ScZrN in P-6m2 | r2SCAN, from the optical spectrum | Drude plasma energy ħω_p 2.16 eV
tungsten manganese boride WMn2B4 in Immm | r2SCAN, from the optical spectrum | Drude plasma energy ħω_p 4.67 eV